First-principles data

Formula, Case, Functional, Minimum Si-Rh distance [Å], Bader charge of the Si solute [e], Normal expansion relative to the clean grain boundary [Å]
Si at the Σ11 [1-10] symmetric tilt grain boundary with (113) boundary plane in fcc Rh, "taking the place of rhodium atoms, 1.19 solute atoms per square nanometre", r2SCAN, 2.42, 0.77, -0.02